Computed values

NbSi₂ (space group P6₂22, #180), bound P–vacancy pair, with the vacancy on the Si site, / PBEsol on rescaled r2SCAN geometries (remark: not checked against measurements) / log10 of the vacancy concentration per host atom required to trap 50% of the P at 100 °C -80.1 / log10 of the vacancy concentration per host atom required to trap 50% of the P at 400 °C -44.8 / log10 of the vacancy concentration per host atom required to trap 50% of the P at 800 °C -28.4